As DB (neighbors: 2 Ga, 1 In) with Cl added, close to the interface between Al$_{2}$O$_{3}$ and In$_{0.5}$Ga$_{0.5}$As(110), 0.6 Å into the In0.5Ga0.5As from interface 1, the upper (110) face of In0.5Ga0.5As against Al2O3; hybrid DFT (HSE06) (remark: one site in one model; the defect moves or rebonds away from this site; the site was built around H, so may be tight; a lower structure may be missing; the passivant doesn't stay bonded at the defect; its depth differs with its charge; not checked against measurements); binding energy of Cl relative to a free Cl atom (positive if bound), charge state -1 before and after binding 2.14 eV; Cl binding energy relative to the gas-phase atom (positive when bound, electron chemical potential at the In$_{0.5}$Ga$_{0.5}$As CBM) 2.39 eV
uncovered (111) face of copper, Cl atom (bonded to 3 Cu of the surface) of the adsorbed product of the step AlCl3 → AlCl2* + Cl*, coverage 1.14 per nm²; r2SCAN ΔSCF on r2SCAN+rVV10 geometries (remark: its lab check passed, but had no case like this; the product may have lower forms); binding energy of the Cl 2p3/2 photoemission line (zero at the Fermi level, calibrated using one measured line) 198.30 eV